{"compound": "Al6GaInN8", "space_group": "Pm", "system": "uniaxial [010] strain of +2.4%", "method": "PET-MAD-S 1.6 (machine-learned potential)", "strain energy per atom [meV per atom]": 5.753, "tension-positive uniaxial stress [GPa]": 6.861}
{"compound": "Hg6SeTe5", "space_group": "P3m1", "system": "+3.6% shear strain between [1-100] and [0001]", "method": "PBEsol", "strain energy per atom [meV per atom]": 1.626, "shear stress [GPa]": 0.429}
{"compound": "ScBN2", "space_group": "Cm", "system": "(001) biaxial strain, ε∥ = +2%, ε⊥ = 0", "method": "PBE", "strain energy per atom [meV per atom]": 8.777, "⟨σ∥⟩ (tension positive) [GPa]": 7.183}
{"compound": "LiSbTe2", "space_group": "R-3m", "system": "(0001) in-plane biaxial strain of -1%", "method": "PBE", "strain energy per atom [meV per atom]": 1.248, "⟨σ∥⟩ (tension positive) [GPa]": -0.702}
{"compound": "InGaP2", "space_group": "P3m1", "system": "+4.5% shear strain between [11-20] and [1-100]", "method": "PBEsol", "strain energy per atom [meV per atom]": 5.612, "shear stress [GPa]": 1.762}
{"compound": "Al6CuRu2", "space_group": "C2/m", "system": "applied [010]–[100] shear of +3%", "method": "PET-MAD-S 1.6 (machine-learned potential)", "strain energy per atom [meV per atom]": 4.713, "shear stress [GPa]": 3.681}
{"compound": "Na2HCl", "space_group": "R-3m", "system": "(10-10) in-plane biaxial strain of +1%", "method": "PET-OMat-S+D3(BJ) (machine-learned potential)", "strain energy per atom [meV per atom]": 0.558, "⟨σ∥⟩ (tension positive) [GPa]": 0.479}
{"compound": "Cu3PTe4", "space_group": "I-42m", "system": "(100) in-plane biaxial strain of -2%", "method": "MACE-MPA-0 (machine-learned potential)", "strain energy per atom [meV per atom]": 3.682, "⟨σ∥⟩ (tension positive) [GPa]": -1.130}
{"compound": "ZnTe", "space_group": "F-43m", "system": "+1.5% biaxial strain in the (110) plane", "method": "WC", "strain energy per atom [meV per atom]": 3.667, "⟨σ∥⟩ (tension positive) [GPa]": 1.318}
{"compound": "Hf2Mo2CN3", "space_group": "P-6m2", "system": "-3% uniaxial strain along [11-20]", "method": "PET-MAD-S 1.6 (machine-learned potential)", "strain energy per atom [meV per atom]": 11.95, "tension-positive uniaxial stress [GPa]": -11.65}
{"compound": "Ni3Sb", "space_group": "P63/mmc", "system": "(0001) in-plane biaxial strain of +1.5%", "method": "PET-OMAD-S (machine-learned potential)", "strain energy per atom [meV per atom]": 4.500, "⟨σ∥⟩ (tension positive) [GPa]": 3.714}
{"compound": "V2Ti2HfN5", "space_group": "R-3m", "system": "uniaxial [0001] strain of +1.6%", "method": "GFN1-xTB (tight binding)", "remark": "doubtful: it relaxed to a cell whose proportions differ from the given one's by over 8%", "strain energy per atom [meV per atom]": 2.655, "tension-positive uniaxial stress [GPa]": 4.650}
{"compound": "TiSnBa2O6", "space_group": "Amm2", "system": "uniaxial [001] strain of +1%", "method": "PET-OMAD-S (machine-learned potential)", "strain energy per atom [meV per atom]": 0.793, "tension-positive uniaxial stress [GPa]": 1.853}
{"compound": "SnSb2Te4", "system": "sheet, +0.8% biaxial strain in its plane", "method": "PET-OMat-S (machine-learned potential)", "strain energy per atom [meV per atom]": 0.795, "average in-plane stress (tensile positive) [N/m]": 0.655}
{"compound": "TiLi2O3", "space_group": "C2/c", "system": "(001) in-plane biaxial strain of -1.6%", "method": "PBE", "strain energy per atom [meV per atom]": 4.197, "⟨σ∥⟩ (tension positive) [GPa]": -4.423}
{"compound": "ordered Ge0.5Si0.5O2", "space_group": "I-4", "system": "(110) in-plane biaxial strain of -2.4%", "method": "PBEsol", "strain energy per atom [meV per atom]": 4.513, "⟨σ∥⟩ (tension positive) [GPa]": -1.717}